First-principles data

MgO [Fm-3m], B on Mg's site next to Ti on Mg's site, charge +2, spin 1/2, about C1 symmetry, nucleus: Mg with 6 O at 2.07 to 2.24 Å, 2.94 Å from the atom with the most spin; HSE (remark: the isotropic part lacks core polarization); A_iso(²⁵Mg): -0.57 MHz; ²⁵Mg axial hyperfine parameter b (A∥ = a + 2b): -0.17 MHz